DFT results

Formula & Space group & Case & Theory & Average volume per atom [A^3/atom] \\
\hline
Al₃As₂P & P3m1, #156 & (0001) in-plane biaxial strain of +0.8% & GGA-PBEsol & 22 \\
Ga2Se2S3 & C2/m & - & r2SCAN+D4 & 23 \\
rock salt barium oxide & Fm-3m, #225 & - & LDA & 20 \\
HfMo₂S₈W & P-6m2, #187 & - & rVV10 & 19 \\